an O vacancy with 2 N in place of 2 O beside it near the interface of amorphous SiO2 on amorphous InGaZnO4 (model 2), 0.5 Å into the amorphous InGaZnO4 from interface 2; TASK (remark: one site in one model; the glass itself may hold the carrier; involves a charge at which two N have bonded as N2 or its anion; the defect moves or rebonds away from this site; an unsure charge correction; the same calculation in HSE06 missed its lab check); (+6/+5) charge transition level above the a-InGaZnO₄ VBM: 0.78 eV